DFT results

According to scalar-relativistic r2SCAN, a two-atom system of uncharged V and Fe in free space (lowest electronic state found, relative to the separated-atom limit) (remark: not checked against measurements; r2SCAN's free V atom has a configuration that isn't the lowest in CCSD(T)) has an interaction energy (0.8 Å apart) of 153.3 eV, an interaction energy (0.9 Å apart) of 86.78 eV, an interaction energy (1 Å apart) of 48.57 eV, an interaction energy (1.1 Å apart) of 25.89 eV, an interaction energy (1.2 Å apart) of 12.40 eV and an interaction energy (1.3 Å apart) of 4.889 eV.
At the DD-PBE0 on HSE06 geometries level, the Al(Hf) defect in HfZrO4 (Pc) (polar orthorhombic phase, Hf and Zr in alternate (001) planes, charge 0, spin 1/2, about C1 symmetry, nucleus: Hf with 7 O at 2.04 to 2.27 Å, 3.73 Å from the atom with the most spin) (remark: a lower, rearranged state exists; the isotropic part lacks core polarization) shows an isotropic ¹⁷⁷Hf hyperfine coupling a of -4.20 MHz and an axial ¹⁷⁷Hf hyperfine coupling b (A∥ = a + 2b) of 0.12 MHz.